First-principles data

Compound & Case & Theory & Remark & Result \\
\hline
amorphous In-Ga-Zn-O (In:Ga:Zn = 1:2:1) & Zn atom (bonded to 4 O; 3.62 Å from the defect) at interstitial H (charge -1; as a hydroxyl; nearest metals Ga at 2.5 Å, Ga at 2.6 Å, Ga at 2.6 Å, In at 2.7 Å and Ga at 3.4 Å) & HSE06 on r2SCAN geometries & such values missed their lab check; a learned potential made the glass; metals trap two of the electrons, and in HSE06 such forms are almost never as stable as charge +1; includes a lasting rearrangement of the glass; the sign means little, as η is near 1 & ⁶⁷Zn quadrupole coupling constant (C_Q) -20.4 MHz \\
clean GaP(110) surface & reaction InCl(g) → InCl* (adsorption of a growth species), 1.25 nm² surface cell & r2SCAN+rVV10 & its k-points omit Γ, so the gap may be too wide & highest occupied level of the slab (before adsorption, relative to vacuum) -5.79 eV; lowest unoccupied level of the slab (before adsorption, relative to vacuum) -3.92 eV; highest occupied level of the slab (with the molecule adsorbed, relative to vacuum) -6.23 eV; lowest unoccupied level of the slab (with the molecule adsorbed, relative to vacuum) -4.36 eV \\
fluorinated bixbyite In$_{2}$O$_{3}$(111) with 3.4 μ-F per nm², after each of 1.7 O per nm² was exchanged for 2 F & reaction O(surface) + 2 HF(g) → 2 F(surface) + H2O(g), surface unit cell of 1.78 nm² & r2SCAN+rVV10 & not checked against measurements & integral reaction energy at this coverage, averaged from zero coverage -1.58 eV; coverage-averaged reaction energy, 1.1 nm⁻² → this coverage -1.62 eV \\
orthorhombic Pca2₁ HfO$_{2}$ & (011) thin film, +1% biaxial misfit strain, collective polarization reversal with the roles of the polar and spacer layers interchanged & LDA & the same calculation in r2SCAN+rVV10 missed its lab check; real films switch at far lower fields & E$_{c}$ (intrinsic, max. path slope, forward) 18.3 MV/cm; E$_{c}$,int from the path's maximum slope, backward direction 18.3 MV/cm \\
strontium- and germanium-codoped wurtzite AlN, with 8.33% and 8.33% of cation sites occupied, respectively & relaxed lattice parameters and positions (zero stress), one Al$_{40}$Sr$_{4}$Ge$_{4}$N$_{48}$ SQS, no configurational averaging & r2SCAN & not checked against measurements & lattice parameter a 3.176 Å; lattice constant c 5.108 Å \\
gas-phase dissociative ionization e⁻ + tBuCHO → (CH3)2CCHO + CH3⁺ + 2 e⁻ & parent molecule: 2,2-dimethylpropanal & B2GP-PLYP-D3(BJ)//ωB97X-D3(BJ) & this method's mean absolute error is over its lab check's limit & 0 K thermochemical limit for the reaction 12.88 eV \\
the gas-phase dissociation CH2Br → CH2 + Br & - & ωB97M-V//ωB97X-D3(BJ) & not checked against measurements & energy required to break the bond at T = 0 K 3.35 eV \\
bare TiN(100) & reaction [C2H6N]* + Ru(C6H6)(chd) → [C2H6N]Ru(C6H6)* + chd (Ru(C6H6)(chd) = (benzene)(1,3-cyclohexadiene)ruthenium) at a full inhibitor layer of bis(dimethylamino)dimethylsilane (bound by SiMe2(NMe2)2 → SiC4H12N* + C2H6N*; 1.1 per nm²), less one molecule per cell,, 1.78 nm² cell & rev-vdW-DF2//r2SCAN+rVV10 & not checked against measurements; from a constrained structure, not a true saddle; its electronic state is in doubt & TS energy relative to separated reactants 3.05 eV; activation barrier relative to the adsorbed state 3.84 eV \\
amorphous InGaZnO$_{4}$ cooled from the melt at 3 K/ps & O atom (bonded to 3 Ga; 2.77 Å from the defect) at an O vacancy (charge 0; the missing O was bonded to 2 Ga and 2 Zn; nearest metals Ga at 1.5 Å, Zn at 1.8 Å, Zn at 1.9 Å, Ga at 2.4 Å and Zn at 3.5 Å) & LAK on r2SCAN geometries & such values missed their lab check; a learned potential made the glass & ¹⁷O quadrupolar coupling constant C_Q 5.93 MHz \\
the gas-phase reaction Ge(OMe)2 → Ge(OMe) + OMe & - & CCSD(T)//PBE0-D3(BJ) & not checked against measurements & reaction enthalpy for bond cleavage at 298 K 388.7 kJ/mol \\
clean Si(001)-2×1, strained by −1.5% in its plane & reaction Ge (adatom) + Si (top layer) → Ge (top layer) + Si (adatom) (incorporation of an adatom), 2.29 nm² cell & r2SCAN+rVV10 & not checked against measurements & incorporation energy (negative if favourable) 0.02 eV \\
gaseous HfCl2(OMe)2 & name: dichlorodimethoxohafnium & binary-encounter-Bethe (BEB) theory on Hartree-Fock orbitals with an ωB97M-V threshold & not checked against measurements; Hartree-Fock's electronic state may differ from DFT's & total ionisation cross section σ$_{ion}$ for 100 eV electrons 17.8 Å²; total ionisation cross section σ$_{ion}$ for 200 eV electrons 14.4 Å²; total ionisation cross section σ$_{ion}$ for 500 eV electrons 8.57 Å²; total ionisation cross section σ$_{ion}$ for 1000 eV electrons 5.22 Å² \\